First-principles data

triclinic Ga$_2$Sb$_2$TeS$_3$Se$_2$ [No. 1] by HISS -> atomic volume 29.8 Å³/atom
orthorhombic SrCu$_2$O$_3$ [No. 65], 10 GPa by HSE06 -> N(E) within ~0.4 eV of E$_F$ 0.228 states/eV per atom
LiCd2AlSe4 [I-4] by SevenNet-l3i5 (machine-learned potential) -> wavenumber of the lowest-lying optical phonon at the Brillouin zone centre (negative if imaginary) 48.90 cm^-1
rhombohedral CaAgIn$_2$ [No. 160] by r2SCAN -> computed electronic band gap 0.00 eV
rhombohedral thallium bismuth disulfide [No. 166], 1 GPa by r2SCAN (remark: without LO-TO splitting) -> ω$_{max}$(Γ) 247 cm^-1
tetragonal AgHg$_2$GaO$_4$ [No. 121] by PBEsol+U -> N(E) within ~0.2 eV of E$_F$ 0.303 states/eV per atom
rhombohedral ScGaN$_2$ [No. 160] by MACE-MPA-0 (machine-learned potential) -> heat of formation -1.02 eV atom⁻¹
ScAl2N3 [I-4m2], -2.25% uniaxial strain along [100], other dimensions held by RS-DDH -> computed direct band gap 3.801 eV
monoclinic LuWN$_3$ [No. 6] by AM05 -> conduction-band effective mass 0.26 m₀
rhombohedral Sr$_2$SeTe [No. 160] by r2SCAN -> wavenumber of the lowest-lying optical phonon at the Brillouin zone centre (negative if imaginary) 85.91 cm^-1, lattice thermal conductivity (κ$_{xx}$ + κ$_{yy}$ + κ$_{zz}$)/3 at 300 K 4.125 W m⁻¹ K⁻¹, lattice thermal conductivity perpendicular to the c axis at 300 K 4.127 W m⁻¹ K⁻¹, c-axis κ$_{lat}$ at 300 K 4.120 W m⁻¹ K⁻¹, mean phonon thermal conductivity κ$_{ph}$ at 300 K, excluding phonon-isotope scattering 4.232 W m⁻¹ K⁻¹
orthorhombic Ta$_3$NbRh$_4$In$_2$ [No. 38], +1.6% isotropic strain within the (010) plane by PET-OMAD-S (machine-learned potential) (remark: without LO-TO splitting) -> ω$_{max}$(Γ) 225 cm^-1
tetragonal ZrTaAg [No. 129] by PET-OMAD-S (machine-learned potential) -> atomic volume 18.7 Å³/atom